Calculated properties

With PET-OMAD-S (machine-learned potential), we obtain for the Zr₃Ti₂C₅ (010) surface (No. 12) (4.6 Å film) a surface energy per unit area of 1.74 J m⁻².
Calculations on the (001) surface of AgReO4 (I41/a) (8.7 Å film) with DFT (PBE) yield a surface energy per unit area of 0.16 J m⁻².
Calculations on a (110) slab of copper (Cu) (7.5 Å film) with WC (remark: doubtful: it includes the strain energy of another functional's geometry) yield a surface energy per unit area of 1.90 J m⁻². In experiments on Cu (Fm-3m), the mean surface energy is 1.72 J/m² (polycrystal).
With WC, we obtain for the AgIn (100) surface (No. 12) (7.2 Å film) (remark: doubtful: it includes the strain energy of another functional's geometry) a surface energy per unit area of 0.75 J m⁻².
With DFT (r2SCAN), we obtain for the (110) surface of rock-salt LiCl (Fm-3m) (10.7 Å film) a surface energy per unit area of 0.39 J m⁻².
Calculations on the Li₂Ga (010) surface (No. 63) (18.7 Å film) with PBEsol+D3(BJ) yield a surface energy per unit area of 1.68 J m⁻².
With DFT (r2SCAN), we obtain for the BeHgZnTe₃ (010) surface (No. 8) (6.4 Å film) a surface energy per unit area of 0.28 J m⁻².
Calculations on the zinc-blende boron phosphide (110) surface (9.6 Å film) with LAK (remark: doubtful: it includes the strain energy of another functional's geometry) yield a surface energy per unit area of 2.10 J m⁻².